First-principles data

formula & symmetry & system & functional & remark & formation energy [eV/atom] \\
\hline
CrRu$_{3}$Al$_{2}$ & Cmmm & - & MACE-MPA-0 (machine-learned potential) & - & -0.46 \\
La8Sb2Te4SeS & C2/m & - & r2SCAN+SOC & doubtful: it includes the strain energy of another functional's geometry & -1.89 \\
BaSeS & Cmcm & freestanding sheet, number of layers: 1 & rev-vdW-DF2 & - & -1.40 \\
Co$_{4}$Ni$_{2}$Pt$_{3}$Cu & Cm & - & PET-OMat-S (machine-learned potential) & - & -0.02 \\
In$_{5}$As$_{2}$Sb$_{3}$ & Cm & - & r2SCAN & - & -0.29 \\
La$_{4}$InTe$_{3}$ & I4/mmm & - & r2SCAN & - & -1.56 \\
MgCdS$_{2}$ & Cm & - & PET-MAD-S 1.6 (machine-learned potential) & - & -1.25 \\
Au$_{2}$Ag$_{7}$PdSn$_{2}$ & Cm & - & MS-PBEl & doubtful: it includes the strain energy of another functional's geometry & -0.08 \\
Y2Ni2Se & R-3m & - & BEEF-vdW & doubtful: it includes the strain energy of another functional's geometry & -0.98 \\
Au6In2Sn & C2/m & - & r2SCAN+rVV10 & doubtful: it includes the strain energy of another functional's geometry & -0.13 \\
Ti$_{2}$TaGe$_{6}$ & C222 & - & rev-vdW-DF2 & doubtful: it includes the strain energy of another functional's geometry & -0.30 \\
Sc6Sn2N & Fm-3m & - & r2SCAN & - & -0.92 \\
BeCu & Pm$\bar{3}$m & - & LDA & doubtful: it includes the strain energy of another functional's geometry & -0.13 \\
KHI$_{2}$ & I4/mcm & - & vdW-DF3-opt1 & - & -1.02 \\
Mg2HgSe2Te & Cmc21 & - & r2SCAN & - & -0.97 \\
Pt$_{3}$SO$_{3}$ & R$\bar{3}$c & - & r2SCAN & - & -0.44 \\
In$_{2}$GaBP$_{4}$ & Pmm2 & - & PBEsol & - & -0.10 \\
Ca3AuIn3Si2 & P-62m & - & optB88-vdW & doubtful: it includes the strain energy of another functional's geometry & -0.55 \\
Ca$_{3}$PdGa$_{3}$Ge$_{2}$ & P$\bar{6}$2m & - & WC & doubtful: it includes the strain energy of another functional's geometry & -0.67 \\
Zr3Zn3N & Fd-3m & - & r2SCAN+D3(BJ)-ATM & - & -0.87 \\
Ta$_{2}$NbSi$_{2}$ & P4/mbm & - & LDA & doubtful: it includes the strain energy of another functional's geometry & -0.61 \\
CoNiAs & P$\bar{6}$2m & - & MACE-MPA-0 (machine-learned potential) & - & -0.17 \\
PdNi2B & Cmcm & - & r2SCAN & - & -0.20 \\
LaRhNiGa2 & P4/nmm & - & HSE06 & doubtful: it includes the strain energy of another functional's geometry & -0.82 \\
Zr$_{6}$ZnBiSb & P$\bar{6}$ & - & optB88-vdW & doubtful: it includes the strain energy of another functional's geometry & -0.40 \\
Sc$_{4}$Cu$_{3}$AgO$_{8}$ & R$\bar{3}$m & - & PBEsol & - & -2.39 \\
Sc$_{6}$O$_{4}$N & C2 & - & OFR2 & - & -2.64 \\
Zr$_{2}$Co$_{2}$Al & Immm & - & HSE06 & doubtful: it includes the strain energy of another functional's geometry & -0.24 \\
K$_{2}$PtIBr$_{3}$ & Amm2 & - & PBEsol & - & -1.19 \\
Ge$_{2}$SnCl$_{4}$F$_{4}$ & C2/m & - & r2SCAN+rVV10 & - & -1.72 \\
Sc$_{4}$SnGeO$_{4}$ & Cmmm & - & MACE-MPA-0 (machine-learned potential) & - & -2.54 \\
Ac2SiBr2 & P-3m1 & sheet, 1 layer & r2SCAN+D3(BJ)-ATM & - & -1.69 \\